Li₈PtO₆ [R3̄, No. 148], at a pressure of 2.5 GPa
functional: PBE0@PBE
computed energy band gap: 4.77 eV

TiVWGe₆ [P2, No. 3], uniaxially strained by -2.4% along [010]
functional: r2SCAN
computed energy band gap: 0.00 eV

Ga₂NAs [P3m1, No. 156], biaxial ε∥ = -1.2%, (0001) plane
functional: PBEsol
computed energy band gap: 0.00 eV

Ti₂HgCd [Fm3̄m, No. 225], at the lattice parameters of Mn₂HgCd
functional: revTPSS
computed energy band gap: 0.00 eV

Th₃Ge₂ [P4/mbm, No. 127]
functional: r2SCAN
computed energy band gap: 0.00 eV

demicheleite-(Cl) (bismuth sulfide chloride) [Pnma, No. 62]
functional: GW (G0W0@PBE)
remark: doubtful: the step to a band edge, which was taken from another method's bands, may not hold here
computed energy band gap: 2.50 eV
measured: band gap = 1.89 eV (SbSI type)

Ga2CS [R3m]
functional: r2SCAN+D3(BJ)
computed energy band gap: 1.18 eV

GeSi₃O₈ [C2, No. 5]
functional: HSE06@PBE
computed energy band gap: 6.83 eV

c-zirconium oxide
functional: HSE06
computed energy band gap: 5.07 eV
measured: band gap = 5.8 eV (cubic fluorite, indirect)

hexagonal cadmium(II) sulfide
functional: SCAN
computed energy band gap: 1.55 eV
measured: band gap = 2.42 eV (wurtzite, at Γ)

GeBi4Te7 [P-3m1], +2% biaxial strain in the (0001) plane
functional: vdW-DF-cx
computed energy band gap: 0.33 eV
measured: unstrained GeBi4Te7 (P-3m1): band gap = 0.21 eV (electrical resistivity)

ScInAl₂N₄ [Pm, No. 6], at the lattice parameters of ScGaAl₂N₄
functional: r2SCAN
computed energy band gap: 2.92 eV

silicon dioxide [P6₂22, No. 180], [11̄00], [112̄0] shear strain component = +2.25%
functional: r2SCAN
computed energy band gap: 6.23 eV
measured: unstrained SiO2 (α-quartz, P3121): band gap = 8.9 eV

strontium nitride fluoride [R3̄m, No. 166]
functional: optB88-vdW
computed energy band gap: 1.41 eV

Ag2Ga2SSe3 [P3m1], on the lattice of In2Ga2SSe3
functional: HSEsol
computed energy band gap: 0.00 eV

SnTiS₂Te₂ [Pm, No. 6], at the lattice parameters of SnGeS₂Te₂
functional: optB88-vdW
computed energy band gap: 0.00 eV

Sc3BPb [Pm-3m], +1.5% shear strain between [110] and [001]
functional: LDA
computed energy band gap: 0.00 eV

Hf₂ZrWN₄ [P2/m, No. 10]
functional: optB86b-vdW
computed energy band gap: 0.00 eV

NaAg₃O₂ [R3̄m, No. 166], at a pressure of 7.5 GPa
functional: LDA
computed energy band gap: 1.40 eV

tungsten disulphide [P6₃/mmc, No. 194], (0001) biaxial strain, ε∥ = +4.5%, ε⊥ = 0
functional: HSE06
computed energy band gap: 0.93 eV
measured: unstrained WS2 (P63/mmc): band gap = 1.35 eV (indirect)

gadolinium nickel borocarbide [I4/mmm, No. 139]
functional: PBE
computed energy band gap: 0.00 eV

Ga₆AlSb₂As₅ [Cm, No. 8]
functional: mBJ
computed energy band gap: 0.76 eV

WMoO₆ [Cmm2, No. 35]
functional: r2SCAN
computed energy band gap: 1.39 eV

Ba₃ZrTi₂O₉ [P4mm, No. 99], biaxial ε∥ = +2.25%, (001) plane
functional: revPBE
computed energy band gap: 1.74 eV